First-principles data

Compound & Space group & Method & Constant-volume specific heat (Cv, 298 K) [J/(g K)] \\
\hline
rhombohedral Ni2ScTaO6 & No. 146 & r2SCAN+U & 0.436 \\